Tersoff (force field) predicts that 3C-SiC [F$\bar{4}$3m] ((001) plane strained biaxially by -2%) has an E(ε) − E(0) of 11.16 meV atom⁻¹ and an average in-plane stress (tensile positive) of -8.803 GPa.

DFT (PBEsol) gives cubic Co$_3$O$_4$ ((111) biaxial strain, ε$_∥$ = +2.4%, ε$_⊥$ = 0) (remark: doubtful) an E(ε) − E(0) of 15.76 meV atom⁻¹.

PET-OMat-S (machine-learned potential) gives FeCo$_3$Ni [Cm] ((001) plane strained biaxially by -0.75%) an E(ε) − E(0) of 1.064 meV atom⁻¹ and an average in-plane stress (tensile positive) of -2.106 GPa.

EAM (force field) gives hcp Re ((11$\bar{2}$0) plane strained biaxially by +2%) an E(ε) − E(0) of 23.87 meV atom⁻¹ and an average in-plane stress (tensile positive) of 12.96 GPa.

PET-OMat-S (machine-learned potential) predicts that Sn2SiGe3 [Imm2] (-0.5% biaxial strain in the (001) plane) has an E(ε) − E(0) of 0.364 meV atom⁻¹ and an average in-plane stress (tensile positive) of -0.432 GPa.

PET-OMat-S (machine-learned potential) gives Cr3Fe3Sn2 [P-6m2] (-1% uniaxial strain along [0001]) an E(ε) − E(0) of 1.046 meV atom⁻¹ and a uniaxial stress (tension positive) of -2.396 GPa.

DFT (PBE) predicts that CdMg3O4 [Cm] (+3.6% shear strain between [010] and [001]) has an E(ε) − E(0) of 1.970 meV atom⁻¹ and a σ$_{shear}$ of 1.313 GPa.

PET-MAD-S 1.6 (machine-learned potential) gives ordered Sn$_{1.5}$Ge$_{1.5}$N$_4$ [R3] ((0001) plane strained biaxially by -0.8%) an E(ε) − E(0) of 1.602 meV atom⁻¹ and an average in-plane stress (tensile positive) of -2.402 GPa.